formula	symmetry	functional	B$_0$ [GPa]
Li$_2$MgI$_4$	Cmmm	PET-MAD-S 1.6+D3(BJ) (machine-learned potential)	20
AgCu$_3$Al$_3$	R3m	SevenNet-l3i5 (machine-learned potential)	123
MoPt$_{12}$	Im$\bar{3}$	PET-OMat-S (machine-learned potential)	223
Fe$_8$Co$_4$PbGe$_3$	P$\bar{4}$3m	DFT-r2SCAN	162